DFT results

| compound | space group | functional | result |
|---|---|---|---|
| Ag9Ni4La11 | Cmmm, no. 65 | r²SCAN | electrons per atom (filled shells, La 5d) 2.4; band centre from the Fermi level (filled shells, La 5d) -1.80 eV; electrons per atom (filled shells, La 4f) 0.2; band centre from the Fermi level (filled shells, La 4f) -1.53 eV; electrons per atom (filled shells, Ni 3d) 8.9; band centre from the Fermi level (filled shells, Ni 3d) -1.85 eV |
| Lu2Cs3Cl9 | R-3c, no. 167 | r2SCAN+rVV10 | electrons per atom (filled shells, Cs 5p) 6.0; band centre from the valence band top (filled shells, Cs 5p) -5.74 eV; electrons per atom (filled shells, Lu 5d) 1.8; electrons per atom (filled shells, Lu 4f) 14; band centre from the valence band top (filled shells, Lu 4f) -2.44 eV; electrons per atom (filled shells, Cl 3p) 5.5 |
| CaSnH12P6O12 | R-3, no. 148 | r2SCAN+rVV10 | electrons per atom (filled shells, P 3p) 1.9; band centre from the valence band top (filled shells, P 3p) -4.85 eV; electrons per atom (filled shells, O 2p) 5.0; band centre from the valence band top (filled shells, O 2p) -2.40 eV |
| C7H12AgBrN2O7S | P-1, no. 2 | r2SCAN+rVV10 | electrons per atom (filled shells, Ag 4d) 9.8; band centre from the valence band top (filled shells, Ag 4d) -1.78 eV; electrons per atom (filled shells, C 2p) 2.5; band centre from the valence band top (filled shells, C 2p) -5.50 eV; electrons per atom (filled shells, O 2p) 4.8; band centre from the valence band top (filled shells, O 2p) -4.26 eV |
| Sn2Au8Mg | Immm, no. 71 | r²SCAN | electrons per atom (filled shells, Au 5d) 9.7; band centre from the Fermi level (filled shells, Au 5d) -4.70 eV; electrons per atom (filled shells, Sn 5s) 1.7; band centre from the Fermi level (filled shells, Sn 5s) -7.12 eV; electrons per atom (filled shells, Sn 5p) 2.7; band centre from the Fermi level (filled shells, Sn 5p) -3.91 eV |
| C12H12ClN3O5 | P-1 | r2SCAN+rVV10 | electrons per atom (filled shells, N 2p) 2.8; band centre from the valence band top (filled shells, N 2p) -6.12 eV; electrons per atom (filled shells, Cl 3p) 5.1; band centre from the valence band top (filled shells, Cl 3p) -2.28 eV |
| InMnMgO4 | P4_122, no. 91 | r2SCAN+U | electrons per atom (filled shells, O 2p) 5.1; band centre from the valence band top (filled shells, O 2p) -3.44 eV |
| Ga5Ru2La | Immm, no. 71 | r²SCAN | electrons per atom (filled shells, Ga 4s) 1.0; band centre from the Fermi level (filled shells, Ga 4s) -6.59 eV; electrons per atom (filled shells, Ga 4p) 1.9; band centre from the Fermi level (filled shells, Ga 4p) -3.43 eV |